Simulation summary

rMS-RPBEl run on Ti₂Si₃C₅ (space group I-4m2) finished: theoretical minimum vertical band gap = 0.486 eV
DFT-HSE06 run on CsRb₄CuSb₂ (space group R-3m), +2.25% shear strain between [0001] and [1-100] finished: theoretical energy gap = 1.33 eV
optB88-vdW run on Na₃PSe₄ (space group Pmn2₁), on the lattice of Ag3PSe4 finished: theoretical minimum vertical band gap = 1.329 eV
PBEsol+SOC run on Pd₉NiAg₂ (space group P4/mmm), -2% biaxial strain in the (001) plane (remark: doubtful: the k-mesh, or the interpolation on it, may be too coarse) finished: net spin moment = 0.11 μ_B/atom
DFT-r2SCAN run on YZrNO2 (space group I212121), at 12 GPa finished: hole eff. mass (directional harmonic avg.) = 1.072 m₀
DFT-r2SCAN run on Mg₂CdZnTe₄ (space group I-42m), -1% biaxial strain in the (001) plane finished: hole eff. mass (directional harmonic avg.) = 0.358 m₀, E(ε) − E(0) = 1.060 meV/atom, half-trace of the in-plane stress tensor (compression negative) = -0.468 GPa
DFT-r2SCAN run on ZrTiVN₃ (space group P3m1), +1.6% biaxial strain in the (0001) plane finished: theoretical energy gap = 0.00 eV
DFT-r2SCAN run on LiLu₂NbO₆ (space group P2₁/c), +0.8% biaxial strain in the (010) plane finished: theoretical minimum vertical band gap = 4.046 eV